First-principles data

Within LDA on PBEsol geometries, amorphous Ru45Al30N25 (melt-quenched) (remark: its elements have begun to separate, so it may depend on the cell's size; not fully relaxed; a learned potential made the glass) is found to have a g(EF) of 0.56 states/(eV atom).

An N atom (in a molecule with no bond to the surface; bonded to H, C and N) of intact adsorbed benzotriazole on Ru(0001) surface with a monolayer of hydrogen adsorbed at fcc hollow sites (at a coverage of 0.99/nm²) was studied in r2SCAN on r2SCAN+rVV10 geometries, where its N Bader charge (ground state) equals -0.90 e.

the reaction SiBr* + H* → HBr* + Si* on Mo/Si-terminated tetragonal MoSi2(110) was studied in r2SCAN+rVV10//rev-vdW-DF2 (remark: not checked against measurements), where its reaction energy at infinite separation of the adsorbed species equals 0.77 eV.

The Rh_Zr defect in ordered Hf0.5Zr0.5O2 (P21) (ordered phase of the alloy) was studied in hybrid DFT (HSE06), where its q_min (lowest stable charge state) equals -5 e.